the reaction Ru(CH3)Cp(CO)2* → Ru(cyclo[CCHCHCHCH])(CH3)(CO)2* + H* on Ru(0001) | r²SCAN+rVV10//rev-vdW-DF2 (remark: the same calculation in rev-vdW-DF2 missed its lab check; it probably has a faster way to split) | activation barrier from the adsorbed reactant: 0.18 eV | energy of the transition state relative to the gas-phase reactant: -3.15 eV
CuAl2 in I4/mcm, Cr on Cu's site | PBEsol (remark: not checked against measurements; it's magnetic in only some functionals) | formation energy relative to that of Cr's most stable site (extreme Cu-rich limit, where a native defect costs no energy): 0.50 eV | formation energy relative to that of Cr's most stable site (extreme Al-rich limit, where a native defect costs no energy): 0.00 eV | formation energy relative to that of Cr's most stable site (chemical potentials midway between their two extremes): 0.00 eV
a-InGaZnO (In:Ga:Zn = 1:3:6), O atom (neighbours Zn at 1.96 Å (which has 4 O), Zn at 1.97 Å (4 O), Zn at 1.98 Å (4 O), Zn at 2.10 Å (4 O); 2.47 Å from the defect) at interstitial H (charge 0; as H on metal; nearest metals Zn at 1.7 Å, In at 2.3 Å, Zn at 2.5 Å, Ga at 2.6 Å and Ga at 3.2 Å) | LAK on r²SCAN geometries (remark: a learned potential made the glass; the structure isn't a minimum in HSE06; this form is never the stable one in HSE06) | net s spin on the atom (in its PAW sphere): 0.004 electrons | net p spin on the atom (in its PAW sphere): 0.073 electrons
the gas-phase ion-pair formation e⁻ + FeCpH → FeCp⁺ + H⁻ + e⁻ | r²SCAN-D4//ωB97X-D3(BJ) (remark: not checked against measurements) | thermochemical threshold energy at 0 K: 9.08 eV
the aqueous equilibrium [Hf(OH)2(H2O)6]²⁺ + HF ⇌ [HfF(OH)(H2O)5]²⁺ + 2 H2O | r²SCAN-D4/SMD//B3LYP-D4 with no outer waters (remark: not checked against measurements, and ωB97M-V/SMD's mean absolute error on binding constants is 8.1 log units) | log10 of the equilibrium constant at 25 °C: 12.4
process e⁻ + ZnCl(NC₄H₈) → ZnCl + NC₄H₈⁻ (dissociative attachment, gas phase), ligand: pyrrolidino | r²SCAN-D4//ωB97X-D3(BJ) (remark: not checked against measurements) | thermochemical threshold energy at 0 K: 2.12 eV
hydroxylated monoclinic HfO2(-111), with 2.3 terminal OH and 2.3 bridging OH per nm², N atom (in C6H18HfN3O3; bonded to 2 C and Hf) of the adsorbed product of the step O-Hf(NMe2)3* + O3 → O-Hf(NMe2)2(NMeCH2-OOOH)* (earlier: Hf(NMe2)4 binds at O-H and loses NMe2 as HNMe2), coverage 0.76 per nm² | r²SCAN on r²SCAN+rVV10 geometries (remark: the product may have lower forms) | Bader charge of N (ground state): -1.30 e | Bader charge of N (with the core hole, counting its charge): -1.20 e | adsorbate's gain of Bader electrons with the core hole (which overstates the charge transfer): 0.19
aluminum in Fm3̄m, (111) cleavage through a layer of substitutional Rh on Al sites, 3.63 Rh per nm² or 1 per 4 primitive cells of the plane, neutral cell, cut between atomic planes 2.30 Å apart, with Rh on the relaxed surface after cleaving | r2SCAN | work function (of the face with Rh): 4.22 eV
gas-phase reaction TaCl4(OCH2CF3) → TaCl4 + OCH2CF3 | a collision-limit estimate on ωB97M-V//PBE0-D3(BJ) (remark: not checked against measurements; unsure, as CCSD(T) disagrees) | log10 of an upper bound on the high-pressure rate constant in s⁻¹ (200 °C): -21.1 | log10 of an upper bound on the high-pressure rate constant in s⁻¹ (300 °C): -14.0 | log10 of an upper bound on the high-pressure rate constant in s⁻¹ (400 °C): -8.9
cobalt disilicide in Fm3̄m, freestanding [110]-oriented nanowire, 0.46 nm in diameter,, 5 atoms per repeat, as Co2Si3, 300 K, current along the wire | PBEsol on rescaled r²SCAN geometries (remark: not checked against measurements; functionals differ widely on its moments; very sensitive to the Fermi level) | ballistic conductance (Fermi level shifted by -0.2 eV): 3.89 G₀ | ballistic conductance (Fermi level shifted by -0.1 eV): 3.95 G₀ | ballistic conductance (Fermi level shifted by +0.1 eV): 1.40 G₀ | ballistic conductance (Fermi level shifted by +0.2 eV): 2.53 G₀
gaseous MoO(NH2)2, name: diamidooxomolybdenum | ωB97M-V//ωB97X-D3(BJ) (remark: a ground state's spin is unsure) | electronic energy of the triplet relative to the singlet: 0.07 eV
a free-standing (010) film of 7 cation layers cut from brookite (Pbca) TiO2, indexed on a 9.2 × 5.4 × 5.1 Å cell, bare | one-shot HSE06 on r²SCAN+rVV10 orbitals and geometries (remark: not checked against measurements) | surface energy (mean of both faces): 0.91 J/m2
aqueous cleavage of the Si-As bond of SiH2(OH)-AsH2 (a cluster model of arsenic-doped silicon) by HF, 3 further explicit waters, etchant at 1 mol/L, associative path | ωB97M-V/C-PCM//B3LYP-D4 (remark: this method missed its lab check; the change with temperature is unreliable) | log10 of the Eyring rate per bond in s⁻¹ (80 °C, 1 mol/L of etchant): 2.4
gas-phase ligand exchange Ir(hfac)(CO)2 + AlH3 → IrH(CO)2 + AlH2(hfac), hfac: hexafluoroacetylacetonate | ωB97M-V//ωB97X-D3(BJ) (remark: not checked against measurements) | reaction enthalpy at 298 K: -56.3 kJ/mol | Gibbs energy of reaction at 100 °C and 1 bar: -71.8 kJ/mol | Gibbs energy of reaction at 200 °C and 1 bar: -76.5 kJ/mol | Gibbs energy of reaction at 300 °C and 1 bar: -81.3 kJ/mol | Gibbs energy of reaction at 400 °C and 1 bar: -86.3 kJ/mol
a-SiO₂ slab with 4.1 surface OH per nm², reaction [C7H18NO2Si]* + Ru(tmm)(CO)3 → [C7H18NO2Si]Ru(tmm)(CO)2* + CO (Ru(tmm)(CO)3 = tricarbonyl(trimethylenemethane)ruthenium) at a full inhibitor layer of (3-aminopropyl)triethoxysilane (bound by APTES + H* → SiC7H18NO2* + C2H6O; 1.4 per nm²), less one molecule per cell,, 1.45 nm² cell | r²SCAN+rVV10 (remark: an unconfirmed saddle; one patch of a glass that a learned potential made; the slab has a lower form) | reacting Ru-N distance at the transition state: 2.80 Å | reacting Ru-C distance at the transition state: 2.48 Å
AlN(101̄0) with all outermost Al and N atoms singly capped by F and H respectively, etch step *AlF + *NH + HCl(g) → *AlF-Cl + *NH-H (HCl splitting its H-Cl bond over AlF and NH), 0.93 nm² cell | r²SCAN+rVV10 (remark: charges from the smooth valence density) | total Bader charge of the atoms that came from the gas (at the transition state): -0.22 e | total Bader charge of the atoms that came from the gas (with the products adsorbed): -0.29 e
a-InGaZnO (In:Ga:Zn = 4:1:1), In atom (neighbours O at 2.13, 2.15, 2.17 and 2.24 Å; H at 1.77 Å; nearest metal In at 3.08 Å; 1.77 Å from the defect) at interstitial H (charge -1; as H on metal; nearest metals In at 1.8 Å, In at 2.5 Å, In at 2.9 Å, Zn at 3.3 Å and Zn at 3.5 Å) | HSE06 on r²SCAN geometries (remark: such values missed their lab check, which had only other elements; a learned potential made the glass; usually not the lowest form at this charge; includes a lasting rearrangement of the glass) | quadrupole coupling C_Q of ¹¹⁵In: -314 MHz | field-gradient asymmetry η: 0.87
V_O in amorphous In-Ga-Zn-O (In:Ga:Zn = 1:4:1 at. ratio), 174-atom sample no. 2 | DD-PBE0 + transition-state theory with r²SCAN prefactors (remark: a learned potential made the glass; not checked against measurements) | activation energy of the defect's diffusivity (charge +2, 100 to 400 °C): 1.21 eV | log10 of the diffusivity's Arrhenius prefactor in cm²/s (charge +2, 100 to 400 °C): -2.1
a free-standing (001) film of 2 cation layers cut from polar orthorhombic (Pca21) ZrO2, polar axis c, with 2 H2O taken up on each face per 27 Å² cell, faces named by its polarization as cut | PBEsol on r²SCAN+rVV10 geometries (remark: not checked against measurements; the film left that phase as it relaxed, and what it became depends on the search) | excess energy per surface area (mean of both faces, relative to the crystal and free H2O at 0 K): -0.249 J/m² | energy relative to the bulk monoclinic (P21/c) phase and free H2O at 0 K: -155.3 meV per cation
periclase (magnesium oxide), defect pair of a B atom occupying a Mg lattice site and an O monovacancy (BMg–VO), charge +3, Cs symmetry, local vibrational mode: the 3rd highest of 4, mostly of atoms other than the defect's B | HSE06 at r²SCAN's lattice (remark: its lab check passed, but had no case like this) | harmonic wavenumber: 885 cm-1
the gas-phase reaction SbMe2(NMe2) → SbMe2 + NMe2 | PBE0-D3(BJ) | Sb-N distance to the leaving ligand in the reactant: 2.040 Å | total Wiberg-Mayer bond order to the leaving ligand: 0.84 | relaxed force constant of the bond that breaks: 239 N/m | Bader charge on the leaving ligand in the reactant: -0.53 e | electronic dissociation energy to unrelaxed fragments: 223 kJ/mol
free pair of neutral argon and tantalum atoms, lowest electronic state found, classical scattering by the repulsive part of the potential, by centre-of-mass energy | scalar-relativistic ωB97M-V (remark: not checked against measurements) | momentum-transfer cross section (at 100 eV): 4.34 Å² | momentum-transfer cross section (at 300 eV): 2.62 Å² | momentum-transfer cross section (at 1000 eV): 1.39 Å² | momentum-transfer cross section (at 3000 eV): 0.718 Å²
free pair of neutral ruthenium and gold atoms, lowest electronic state found | scalar-relativistic r²SCAN | highest occupied orbital energy (0.4 Å apart): -4.13 eV | highest occupied orbital energy (0.45 Å apart): -3.84 eV | highest occupied orbital energy (0.5 Å apart): -4.60 eV | highest occupied orbital energy (0.6 Å apart): -4.43 eV | highest occupied orbital energy (0.7 Å apart): -4.72 eV | highest occupied orbital energy (0.8 Å apart): -4.67 eV
ZrO₂:Y (Pca2₁, 6.25% cation-site substitution, 1.56% of O sites vacant for charge balance), (111) film at 0% biaxial strain, one quasi-random Zr30Y2O63 cell, uniform polarization reversal with the polar and spacer layers swapping roles | r2SCAN (remark: the same calculation in r2SCAN+rVV10 missed its lab check; real films switch at far lower fields) | intrinsic coercive field from the path's steepest slope (forward): 7.2 MV/cm | intrinsic coercive field from the path's steepest slope (backward): 5.6 MV/cm
reaction GaClI₂(g) + e⁻ → GaClI⁻(g) + I(g) | ωB97M-V//ωB97X-D3(BJ) (remark: not checked against measurements) | thermochemical threshold energy at 0 K: -0.44 eV
bare (110) face of RuAl, surface Ru atom (bonded to H, 6 Al and 4 Ru, and to Si of the adsorbate; 0.1 Å above the adsorbate-free surface's top heavy atom) beside reacted SiH2 (split into SiH (on Ru) and H (on Ru)), coverage 1.00 per nm² | r²SCAN ΔSCF on r²SCAN+rVV10 geometries (remark: its lab check passed, but had no case like this; its calibration, in a metal, may not carry over; other products may be lower) | core-level Ru 3d5/2 binding energy (from the Fermi level, calibrated to one measured line): 279.06 eV
(0001) facet of LaF₃, reaction La(NMe2)* + F* + HNMe2(g) → La(NMe2)2* + HF(g) at a top La atom (originally bonded to 9 F), 1.33 nm² cell | RPBE//r²SCAN+rVV10 (remark: not checked against measurements; a state may be metastable) | reaction energy of the ligand's uptake: 2.36 eV
H-Si(111) surface with each top Si atom singly terminated, etch step (*Si)Si(OH)3 + H2O(g) + H2O(g) → *SiH + H2O(g) + Si(OH)4(g) (H2O breaking the last Si-Si back bond, with a second H2O as the proton's relay; once the site has reacted with 2 H2O), 1.15 nm² cell | r²SCAN+rVV10 (remark: its k-points omit Γ, so the gap may be too wide) | theoretical gap of the thin slab with its surface states (before the step): 1.50 eV
gaseous CHCl3, name: trichloromethane | ωB97M-V//ωB97X-D3(BJ) (remark: not checked against measurements; spin-contaminated) | anion vertical detachment energy (the anion is in loosely held pieces): 4.08 eV
bare (100) face of TiN, F atom (bonded to Ti of the surface; one of 4 alike) of reacted SF6 (split into F2S (with no bond to the surface) and 4 × F (on Ti)), coverage 0.86 per nm² | r²SCAN+rVV10 (remark: other products may be lower) | bond length F-Ti (to the surface): 1.79 Å | height above the adsorbate-free surface's top heavy atom: 1.9 Å
amorphous Al2O3 between TiN(001) electrodes with 5.2 more O per nm², Ti atom (bonded to 1 O at 1.90 Å and 6 N at 2.10 to 2.35 Å; bonded to the added O; 4.3 Å into the electrode from the electrode's outer plane) at interstitial O (3.2 Å into the electrode from the electrode's outer plane) in a stack | r²SCAN ΔSCF (remark: atoms' shifts narrowly missed their lab check; one small model of the interface; the stack has a lower, rebuilt form) | core-level Ti 2p binding-energy shift (relative to the same atom without the defect): 0.27 eV
SiH₃OCH(CH₂N(CH₃)₂)(CH₃)(ad) → dmap(ad) + SiH₃(ad) on the Ni/Si termination of NiSi(111), dmap: 1-dimethylamino-2-propoxide | r²SCAN+rVV10//rev-vdW-DF2 (remark: not checked against measurements) | reaction energy (each species adsorbed separately): -1.34 eV